Simulation summary

When the junction between GaSb0.1875As0.8125 and ZnS0.25Se0.4375Te0.3125, strained to GaAs (110) is calculated with HSE06 + SOC, the valence band step from ZnS0.25Se0.4375Te0.3125 to GaSb0.1875As0.8125 is 0.794 eV, the calculated bandgap of GaSb0.1875As0.8125 is 1.042 eV and the calculated bandgap of ZnS0.25Se0.4375Te0.3125 is 1.904 eV.
We ran r2SCAN+rVV10 with HSE06 band edges on As2Te3(100) grown on NaTmS2(0001) (remark: 4f levels left out) and found that its valence band step from NaTmS2 to As2Te3 is -0.05 eV and its conduction band step from NaTmS2 to As2Te3 is -2.55 eV.
When the junction between GaSb0.625As0.375 and Al0.5625In0.4375As, strained to InP (110) is calculated with HSE06 + SOC, the conduction band step from GaSb0.625As0.375 to Al0.5625In0.4375As is 0.020 eV, the valence band step from Al0.5625In0.4375As to GaSb0.625As0.375 is 0.833 eV, the calculated bandgap of GaSb0.625As0.375 is 0.645 eV and the calculated bandgap of Al0.5625In0.4375As is 1.497 eV.
When the a-HfO2/crystalline Ti3Au interface, with 4.5 interfacial O atoms per nm² is calculated with DFT-r2SCAN (remark: a learned potential made the glass; this method failed its lab check), the effective workfunction Φ_eff is 3.703 eV.
We ran r2SCAN+rVV10 on P-6m2 TaN(11-20) on Pmmn Ag3Sn(100) and found that its work of separation W_sep is 2.21 J m-2, its shortest film–substrate distance is 2.86 angstrom and its Φ(TaN) − Φ(Ag3Sn) is -0.21 eV.
When 6H SiC(0001)B grown on SrMg2N2(0001) is calculated with r2SCAN+rVV10 with HSE06 band edges, the valence band step from SrMg2N2 to SiC is -0.91 eV and the conduction band step from SrMg2N2 to SiC is -0.94 eV.
We ran r2SCAN+rVV10 on P-3m1 CaMg2N2(0001) on P63/mmc BN(0001) and found that its work of separation W_sep is 0.33 J m-2, its shortest film–substrate distance is 2.99 angstrom and its interface dipole (ID) is 0.71 eV.
When monolayer InSe on Zn(0001) is calculated with r2SCAN+rVV10, the rigid work of separation is 0.359 J m-2, the interlayer spacing at the contact is 3.211 angstrom, the contact work function is 4.308 eV and the vacuum-level shift ΔE_vac upon sheet adsorption is -0.029 eV.